With DD-RSH-CAM, we obtain for Auᵢ in ordered In₀.₂₅Al₀.₇₅P (P4̄3m, No. 215) (ordered alloy) (remark: a lower state may be missing; this method missed its lab check on levels) an emission linewidth at 300 K for hole capture by the 0 charge state of 0.38 eV.